Formula	Symmetry	Theory	Shortest Pa–O bond length [Å]	Shortest Eu–O bond length [Å]	Shortest Ba–O bond length [Å]
Pa₂EuBa₃O₉	No. 5	r2SCAN meta-GGA	2.12	2.42	2.66